We ran PBE on a neutral Se interstitial in ZrSeF2 (P4/mmm) (32-atom cell) and found that its theoretical largest Eg near the Fermi energy is 0.526 eV and its theoretical HOMO-LUMO gap is 0.526 eV.